With HSE06, we obtain for HfSe6VZr in P312 a magnetic moment per atom of 0.18 Bohr magnetons per atom.
Calculations on ScTaCoZn in P4mm with MS1 yield a mean density of states in a window of roughly ±0.2 eV centred on EF of 0.754 states/eV per atom and an average Fermi velocity of 2.502 10⁵ m/s.
Calculations on Be3Hg3SeTe5 in P3m1 with LDA yield a computed energy band gap of 0.00 eV.
Calculations on M-type LuTaO4 in C2/c (+1% biaxial strain in the (001) plane, other dimensions held) with HSE06 yield a computed lowest direct band-gap energy E_dir of 5.881 eV, a hole conductivity effective mass (directional harmonic mean) of 1.736 m_e, a strain energy of 2.511 meV atom⁻¹ and a mean in-plane normal stress in the tension-positive convention of 3.523 GPa.
Calculations on potassium metaniobate (KNbO3) in Amm2 (shear strain of +1.5% between the [001] and [100] directions) with PBEsol yield a strain energy of 0.673 meV atom⁻¹ and a shearing stress of 1.205 GPa.
Calculations on HfFe4Zr in F-43m (+2% uniaxial strain along [001], other dimensions held) with PET-OMat-S (machine-learned potential) yield a strain energy of 3.469 meV atom⁻¹ and a uniaxial tensile stress (negative in compression) of 3.977 GPa.
Calculations on Sr3GeO in Pnma (at 4 GPa) with r2SCAN yield a median of the optical transition energies of 2.577 eV.
With MACE-MPA-0+D3(BJ) (machine-learned potential), we obtain for C3H7NO2Se in P212121 an E_form of -0.55 eV atom⁻¹.
With SevenNet-0 (machine-learned potential), we obtain for Pd4CdAg2 in Immm a minimum optical phonon frequency ω_min at the Γ point (imaginary modes negative) of 44.31 1/cm.
With PBEsol, we obtain for CoPd3 in Cmmm (remark: doubtful) a magnetocrystalline anisotropy per atom (positive favours an easy axis over an easy plane) of 0.021 meV atom⁻¹ and a magneto-crystalline anisotropy energy (MAE) per volume (positive values favour an easy axis) of 0.245 MJ/m³. Experiment gives Co0.25Pd0.75 (alloy, Fm-3m) a magnetic anisotropy constant of 0.07 MJ/m³ (perpendicular film anisotropy Ku = MsHk/2, 50 nm sputtered film on MgO seed, nominal composition, approximate).
Calculations on beryllium monoxide (BeO) in P42/mnm ((100) biaxial strain, ε = +2%) with HSE06 yield a c lattice constant of 2.733 Å, a crystal density of 2.855 g cm⁻³, a mean distance to the closest neighbouring atom of 1.633 Å, a shortest O nearest-neighbour distance of 1.633 Å, a maximum distance from O to its first-shell neighbors of 1.689 Å and a strain component in the direction normal to (100) of -1.380 %. Experimentally, unstrained BeO (beta, tetragonal, P42/mnm) has a density of 2.69 g/cm³. Experimentally, unstrained BeO (tetragonal, rutile-like, P42/mnm) has c = 2.74 Å (high-temperature phase, above 2050-2150 C).
Calculations on F2O6P2Si in P-3 (+1.5% biaxial strain in (0001), no Poisson relaxation) with r2SCAN+D3(BJ) (remark: doubtful) yield a hole conductivity effective mass (directional harmonic mean) of 2.599 m_e.